{"compound": "SrAg5Te4", "space_group": "Immm", "method": "r2SCAN+rVV10", "reflectivity (450 nm) [%]": 31, "reflectivity (550 nm) [%]": 26, "reflectivity (633 nm) [%]": 24, "reflectivity (650 nm) [%]": 23}
{"compound": "O8 P2 V3", "space_group": "P-1", "method": "r2SCAN+U shifted to the HSE06 gap", "RI at 589 nm (50° from the c axis)": 1.78, "index of refraction at 17° to the b-axis for a wavelength of 589 nm": 1.80, "RI at 589 nm (42° from the c axis)": 1.81}
{"compound": "Cr4 Cu1 Se8 Sn1", "space_group": "F-43m", "method": "DFT-r2SCAN", "normalized volume derivative of the magnetic moment, (V/M)(dM/dV)": 0.55, "bulk modulus −V(∂P/∂V) [GPa]": 70.0}
{"compound": "La2 N5 Nb1 Ti1", "space_group": "Cmc2₁", "method": "DFT-r2SCAN", "Nb 4d orbital occupancy per atom": 2.9, "centroid of the occupied Nb 4d PDOS (E_VBM = 0) [eV]": -3.31, "N 2p orbital occupancy per atom": 4.0, "centroid of the occupied N 2p PDOS (E_VBM = 0) [eV]": -2.20}
{"compound": "Ir1 Mn2 O9 Sr3", "space_group": "P-3m1", "method": "DFT-HSE06", "calculated bandgap E_g for a single spin orientation [eV]": 4.54}
{"compound": "In3 Mg3 Rh1", "space_group": "P6₃/mmc", "method": "DFT-r2SCAN", "Drude plasma frequency [eV]": 4.97, "rms electron group velocity at E_F [×10⁵ m/s]": 7.12, "ρ_0 × λ [×10⁻¹⁶ Ω m²]": 15.3, "minimum unscreened plasma frequency [eV]": 4.57, "plasma frequency along the direction where it is highest [eV]": 5.69, "ρλ along the most favorable axis [×10⁻¹⁶ Ω m²]": 12.8}
{"compound": "Al1 Ba1 F2 Li1 Mg2 O10 Si3", "space_group": "P1", "method": "r2SCAN shifted to the HSE06 gap", "direct absorption edge (α = 1 μm⁻¹) [eV]": 7.21, "calculated blueshift of the absorption onset from the bandgap [eV]": 0.88, "direct absorption edge (α = 10 μm⁻¹) [eV]": 8.29, "linear absorption coefficient (direct transitions, 589 nm) [per μm]": 0.00, "photovoltaic efficiency limit of a 0.5 μm film from direct optical transitions [%]": 0.0}
{"compound": "TiMo2S4", "space_group": "C2/m", "method": "DFT-r2SCAN", "N_3d(E_F) of Ti in states/(eV·Ti atom)": 0.63, "N_4d(E_F) of Mo in states/(eV·Mo atom)": 0.33, "N_3p(E_F) of S in states/(eV·S atom)": 0.054}
{"compound": "Ag2Au3Ge", "space_group": "Cmmm", "method": "DFT-r2SCAN", "average interband ε₂ between 800 and 2500 nm": 39}
{"compound": "Yb1 Zn13", "space_group": "Fm-3c", "method": "DFT-r2SCAN", "average QTAIM charge of Yb [e]": 1.44, "average QTAIM charge of Zn [e]": -0.11}
{"compound": "K2 O4 Tb1 Tm1", "space_group": "P2/m", "method": "DFT-r2SCAN", "ΔH_f [eV/atom]": -3.1}
{"compound": "TlMgPuCl6", "space_group": "P-31c", "method": "r2SCAN+rVV10 shifted to the HSE06 gap", "direct absorption edge (α = 1 μm⁻¹) [eV]": 3.98, "calculated blueshift of the absorption onset from the bandgap [eV]": 0.38, "direct absorption edge (α = 10 μm⁻¹) [eV]": 6.18, "linear absorption coefficient (direct transitions, 589 nm) [per μm]": 0.00, "photovoltaic efficiency limit of a 0.5 μm film from direct optical transitions [%]": 0.2}
{"compound": "Cl7 Mo2 N1", "space_group": "P-1", "method": "r2SCAN+U+rVV10", "electron DOS effective mass [m_e]": 4.4, "effective DOS N_c (T = 300 K) [per cm³]": 2.3e+20, "separation between the lowest conduction band and the next one of the same spin [eV]": 0.02, "separation between E_c↑ and E_c↓ [eV]": 0.62, "hole mass [m_e]": 13, "hole density-of-states effective mass [m_e]": 6.0}
{"compound": "Bi3 Ca5 O1", "space_group": "I4/mcm", "method": "r2SCAN+rVV10", "average QTAIM charge of Ca [e]": 1.40, "average QTAIM charge of Bi [e]": -1.83, "average QTAIM charge of O [e]": -1.52}
{"compound": "Ge1 Ni1 O6 Sc2", "space_group": "R3", "method": "r2SCAN+U", "ΔH_f [eV/atom]": -2.8}
{"compound": "F6 Hg1 V1", "space_group": "R-3", "method": "DFT-r2SCAN", "abs(m_spin) on V (SOC) [μB]": 0.76}
{"compound": "Pd5ZnSi", "space_group": "P4/mmm", "method": "DFT-r2SCAN", "closest Pd–Si contact distance [Å]": 2.43, "shortest Pd–Pd bond length [Å]": 2.76, "closest Pd–Zn contact distance [Å]": 2.76}
{"compound": "Na3LaMn3O3(AsO4)3", "space_group": "P63/m", "method": "r2SCAN+U", "average electron effective mass [m_e]": 3.40}
{"compound": "Be2BrCl3", "space_group": "Cm", "method": "r2SCAN+rVV10 shifted to the HSE06 gap", "principal refractive index at 589 nm (21° from a)": 1.69, "RI at 589 nm (49° from the c axis)": 1.71, "b-axis refractive index at 589 nm": 1.75}
{"compound": "Bi1 Ga2 Pd9", "space_group": "P4/mmm", "method": "DFT-r2SCAN", "imaginary part of the interband dielectric function at 0.5 eV": 43, "imaginary part of the interband dielectric function at 0.75 eV": 39, "imaginary part of the interband dielectric function at 1 eV": 35, "imaginary part of the interband dielectric function at 1.25 eV": 44, "imaginary part of the interband dielectric function at 1.5 eV": 51, "imaginary part of the interband dielectric function at 2 eV": 33}
{"compound": "ordered Mg₀.₂₅Zn₀.₇₅WO₄", "space_group": "P2", "method": "DFT-r2SCAN", "Zn 3d orbital occupancy per atom": 9.9, "centroid of the occupied Zn 3d PDOS (E_VBM = 0) [eV]": -3.99, "W 5d orbital occupancy per atom": 3.0, "centroid of the occupied W 5d PDOS (E_VBM = 0) [eV]": -4.19, "O 2p orbital occupancy per atom": 4.9, "centroid of the occupied O 2p PDOS (E_VBM = 0) [eV]": -2.60}
{"compound": "Mn3 S8 V1", "space_group": "P6₃mc", "method": "DFT-r2SCAN", "magnetic polarization J [T]": 0.54, "spin polarisation at the Fermi level [%]": 100}
{"compound": "CePaS4", "space_group": "I41/amd", "method": "DFT-r2SCAN", "closest Pa–S contact distance [Å]": 2.79, "closest Ce–S contact distance [Å]": 2.91}
{"compound": "B4 Ir1 La2 Ru4", "space_group": "Fmmm", "method": "DFT-r2SCAN", "bulk modulus B [GPa]": 187}